Q: What does r²SCAN give for NbNi$_8$ (space group I4/mmm)?
A: The site-resolved magnetic moment (Nb) is -0.12 Bohr magnetons.